DFT results

| compound | case | functional | remark | result |
|---|---|---|---|---|
| Te-substituted rutile TiO2 (1 Te_Ti per 16-f.u. cell) | stress-free, space group Cm | DFT (PBEsol) | not checked against measurements | theoretical VBM–CBM gap 1.17 eV |
| a single Cu adatom on Cu(111) with Si in a quarter of its top layer | - | transition-state theory on RPBE with r2SCAN+rVV10's prefactor | not checked against measurements; the added element's arrangement is assumed | site-to-site jump frequency per path along the easiest direction at 25 °C 1.9e+08 s⁻¹; site-to-site jump frequency per path along the easiest direction at 100 °C 1.3e+09 s⁻¹; site-to-site jump frequency per path along the easiest direction at 250 °C 1.1e+10 s⁻¹; site-to-site jump frequency per path along the easiest direction at 400 °C 3.7e+10 s⁻¹ |
| gas-phase dissociative electron attachment e⁻ + SiMeF3 → SiMeF2⁻ + F | - | B2GP-PLYP-D3(BJ)//ωB97X-D3(BJ) | not checked against measurements | reaction threshold energy from thermochemistry at 0 K 5.48 eV |
| HN(CH3)2(a) → N(CH3)2(a) + H(a) on the Si-terminated (112) face of the tetragonal polymorph of WSi2 | - | harmonic transition-state theory on optB88-vdW//rev-vdW-DF2 | the same calculation in rev-vdW-DF2 missed its lab check on barriers | 200 °C forward rate constant, log10(k/s⁻¹) 4.6; 300 °C forward rate constant, log10(k/s⁻¹) 6.1; 400 °C forward rate constant, log10(k/s⁻¹) 7.1; log10 of the reverse reaction rate per site in s⁻¹ at unit coverages and 300 °C -0.5; log10 of the reactive sticking probability at 300 °C 0.0 |
| SiClN(C(CH3)(NCH(CH3)2))(CH(CH3)2) adsorbed on Ni-terminated δ-Ni2Si(100) (axes b < a < c) | - | optB88-vdW//rev-vdW-DF2 | the same calculation in rev-vdW-DF2 missed its lab check | E_form relative to CH4, NH3, SiH4, HCl and H2 gases 2.96 eV |
| tetragonal (P42/nmc) HfO2 with B on 6.25% of the cation sites and compensating vacancies on 1.56% of the O sites | stress-free, one quasi-random Hf30B2O63 cell | DFT-LDA | the same calculation in r2SCAN+rVV10 missed its lab check; the tetragonal cell is distorted, and is tetragonal only on average | energy above the polar orthorhombic phase (Pca2_1) 10.6 meV per formula unit |
| amorphous InGaZnO4 with a low mass density of 5.24 g cm⁻³ | O atom (bonded to 1 In, 1 Ga and 2 Zn; 3.03 Å from the defect) at an O vacancy (charge 0; the missing O was bonded to 1 In, 1 Ga and 2 Zn; nearest metals Ga at 1.5 Å, In at 1.9 Å, Zn at 2.4 Å, Zn at 2.5 Å and Zn at 3.6 Å) | DFT (r2SCAN) | such values missed their lab check; a learned potential made the glass | C_Q(¹⁷O) 4.08 MHz; electric field gradient asymmetry parameter 0.15 |
| a-Si2N2O | reaction Si-O + NH3 → Si-NH2 + H-O of one molecule with one Si-O bond, mean over 3 typical bonds | r2SCAN+rVV10 | this method missed its lab check on reaction energies; a learned potential made the glass; at some sites the attacked bond doesn't fully break | E(product) − E(empty glass) − E(free molecule) 1.46 eV |